Computed values

crystal, space group, method, Im ε_inter at ħω = 0.5 eV, Im ε_inter at ħω = 0.75 eV, Im ε_inter at ħω = 1 eV, Im ε_inter at ħω = 1.25 eV, Im ε_inter at ħω = 1.5 eV, Im ε_inter at ħω = 2 eV
KCePdSe3, P21/m, r²SCAN+rVV10, 4.2, 5.2, 6.0, 5.9, 5.5, 5.7